Simulation summary

We ran LAK + Boltzmann transport with a constant relaxation time on Ta5N6 (space group P63/mcm) (r2SCAN structure) (remark: the same calculation in r2SCAN missed its lab check on Hall coefficients for a constant mean free path; a component's sign depends on the scattering that is assumed) and found that its ordinary weak-field Hall coefficient at 295 K (negative if electron-like) (field along a) is -7.83 ×10⁻¹⁰ m³/C, its ordinary weak-field Hall coefficient at 295 K (negative if electron-like) (field along c) is -2.02 ×10⁻¹⁰ m³/C and its ordinary weak-field Hall coefficient at 295 K (negative if electron-like) (averaged over directions) is -5.89 ×10⁻¹⁰ m³/C. When LaRh2B2C (space group I4/mmm) (r2SCAN structure) is calculated with LAK + Boltzmann transport with a constant relaxation time (remark: the same calculation in r2SCAN missed its lab check on Hall coefficients for a constant mean free path), the ordinary weak-field Hall coefficient at 295 K (negative if electron-like) (field along a) is 0.185 ×10⁻¹⁰ m³/C, the ordinary weak-field Hall coefficient at 295 K (negative if electron-like) (field along c) is 1.83 ×10⁻¹⁰ m³/C and the ordinary weak-field Hall coefficient at 295 K (negative if electron-like) (averaged over directions) is 0.734 ×10⁻¹⁰ m³/C. We ran r2SCAN + Boltzmann transport with a constant mean free path on CaZn2 (space group P6_3/mmc) (r2SCAN structure) (remark: this method missed its lab check) and found that its ordinary weak-field Hall coefficient at 295 K (negative if electron-like) (field along a) is 2.51 ×10⁻¹⁰ m³/C, its ordinary weak-field Hall coefficient at 295 K (negative if electron-like) (field along c) is 0.872 ×10⁻¹⁰ m³/C and its ordinary weak-field Hall coefficient at 295 K (negative if electron-like) (averaged over directions) is 1.96 ×10⁻¹⁰ m³/C. When fluorite-type PtAl2 (space group Fm-3m) (r2SCAN structure) is calculated with r2SCAN with spin–orbit coupling + Boltzmann transport with a constant mean free path (remark: the same calculation in r2SCAN missed its lab check), the ordinary weak-field Hall coefficient at 295 K (negative if electron-like) is 0.559 ×10⁻¹⁰ m³/C. We ran r2SCAN with spin–orbit coupling + Boltzmann transport with a constant mean free path on CsCl-type MgTl (r2SCAN structure) (remark: the same calculation in r2SCAN missed its lab check) and found that its ordinary weak-field Hall coefficient at 295 K (negative if electron-like) is -0.622 ×10⁻¹⁰ m³/C. We ran HSE06 + Boltzmann transport with a constant relaxation time on LuCuSi (space group P6_3/mmc) (r2SCAN structure) (remark: the same calculation in r2SCAN missed its lab check on Hall coefficients for a constant mean free path; the mean Hall coefficient's sign depends on the scattering that is assumed) and found that its ordinary weak-field Hall coefficient at 295 K (negative if electron-like) (field along a) is 19.4 ×10⁻¹⁰ m³/C, its ordinary weak-field Hall coefficient at 295 K (negative if electron-like) (field along c) is 11.5 ×10⁻¹⁰ m³/C and its ordinary weak-field Hall coefficient at 295 K (negative if electron-like) (averaged over directions) is 16.8 ×10⁻¹⁰ m³/C. We ran PBEsol + Boltzmann transport with a constant mean free path on LaMg2Cu9 (space group P6_3/mmc) (r2SCAN structure) (remark: the same calculation in r2SCAN missed its lab check) and found that its ordinary weak-field Hall coefficient at 295 K (negative if electron-like) (field along a) is 4.27 ×10⁻¹⁰ m³/C, its ordinary weak-field Hall coefficient at 295 K (negative if electron-like) (field along c) is -2.61 ×10⁻¹⁰ m³/C and its ordinary weak-field Hall coefficient at 295 K (negative if electron-like) (averaged over directions) is 1.98 ×10⁻¹⁰ m³/C. We ran r2SCAN + Boltzmann transport with a constant relaxation time on FeSi-type CoSi (r2SCAN structure) (remark: this method missed its lab check on Hall coefficients for a constant mean free path; may not be converged) and found that its ordinary weak-field Hall coefficient at 295 K (negative if electron-like) is -93.2 ×10⁻¹⁰ m³/C. When BaOs2P2 (space group I4/mmm) (r2SCAN structure) is calculated with LAK + Boltzmann transport with a constant mean free path (remark: the same calculation in r2SCAN missed its lab check; so anisotropic that a polycrystal's value can lie far from the mean), the ordinary weak-field Hall coefficient at 295 K (negative if electron-like) (field along a) is 3.28 ×10⁻¹⁰ m³/C, the ordinary weak-field Hall coefficient at 295 K (negative if electron-like) (field along c) is -0.565 ×10⁻¹⁰ m³/C and the ordinary weak-field Hall coefficient at 295 K (negative if electron-like) (averaged over directions) is 2.00 ×10⁻¹⁰ m³/C. We ran r2SCAN + Boltzmann transport with a constant mean free path on LuRhSn (space group P-62m) (r2SCAN structure) (remark: this method missed its lab check) and found that its ordinary weak-field Hall coefficient at 295 K (negative if electron-like) (field along a) is 1.10 ×10⁻¹⁰ m³/C, its ordinary weak-field Hall coefficient at 295 K (negative if electron-like) (field along c) is 7.03 ×10⁻¹⁰ m³/C and its ordinary weak-field Hall coefficient at 295 K (negative if electron-like) (averaged over directions) is 3.08 ×10⁻¹⁰ m³/C. We ran LAK + Boltzmann transport with a constant relaxation time on Ni2CuSn (space group Fm-3m) (r2SCAN structure) (remark: the same calculation in r2SCAN missed its lab check on Hall coefficients for a constant mean free path; the lattice has imaginary phonons at 295 K in one or more functionals) and found that its ordinary weak-field Hall coefficient at 295 K (negative if electron-like) is 0.321 ×10⁻¹⁰ m³/C. We ran PBEsol + Boltzmann transport with electron-phonon scattering on LaNiC2 (space group Amm2) (axes a < b < c) (remark: the same calculation in r2SCAN missed its lab check on Hall coefficients for a constant mean free path; so anisotropic that a polycrystal's value can lie far from the mean) and found that its ordinary weak-field Hall coefficient at 295 K (negative if electron-like) (field along a) is 9.18 ×10⁻¹⁰ m³/C, its ordinary weak-field Hall coefficient at 295 K (negative if electron-like) (field along b) is -0.315 ×10⁻¹⁰ m³/C, its ordinary weak-field Hall coefficient at 295 K (negative if electron-like) (field along c) is 0.126 ×10⁻¹⁰ m³/C, its ordinary weak-field Hall coefficient at 295 K (negative if electron-like) (averaged over directions) is 3.00 ×10⁻¹⁰ m³/C and its phonon-limited Hall mobility at 295 K (from the means over directions) is 3.8 cm²/(V s). When Y4PdGa12 (space group Im-3m) (r2SCAN structure) is calculated with LAK + Boltzmann transport with a constant mean free path (remark: the same calculation in r2SCAN missed its lab check), the ordinary weak-field Hall coefficient at 295 K (negative if electron-like) is 5.59 ×10⁻¹⁰ m³/C. We ran r2SCAN with spin–orbit coupling + Boltzmann transport with a constant mean free path on Ta2OsB2 (space group P4/mnc) (r2SCAN structure) (remark: the same calculation in r2SCAN missed its lab check; the mean Hall coefficient's sign depends on the scattering that is assumed) and found that its ordinary weak-field Hall coefficient at 295 K (negative if electron-like) (field along a) is 6.92 ×10⁻¹⁰ m³/C, its ordinary weak-field Hall coefficient at 295 K (negative if electron-like) (field along c) is -13.9 ×10⁻¹⁰ m³/C and its ordinary weak-field Hall coefficient at 295 K (negative if electron-like) (averaged over directions) is -0.011 ×10⁻¹⁰ m³/C. When B20 PdGa (r2SCAN structure) is calculated with PBEsol + Boltzmann transport with a constant relaxation time (remark: the same calculation in r2SCAN missed its lab check on Hall coefficients for a constant mean free path), the ordinary weak-field Hall coefficient at 295 K (negative if electron-like) is 4.03 ×10⁻¹⁰ m³/C. We ran PBEsol + Boltzmann transport with a constant mean free path on Y2ReC2 (space group Pnma) (r2SCAN structure, axes b < a < c) (remark: the same calculation in r2SCAN missed its lab check; the mean Hall coefficient's sign depends on the scattering that is assumed) and found that its ordinary weak-field Hall coefficient at 295 K (negative if electron-like) (field along a) is -6.02 ×10⁻¹⁰ m³/C, its ordinary weak-field Hall coefficient at 295 K (negative if electron-like) (field along b) is 13.8 ×10⁻¹⁰ m³/C, its ordinary weak-field Hall coefficient at 295 K (negative if electron-like) (field along c) is -7.34 ×10⁻¹⁰ m³/C and its ordinary weak-field Hall coefficient at 295 K (negative if electron-like) (averaged over directions) is 0.158 ×10⁻¹⁰ m³/C.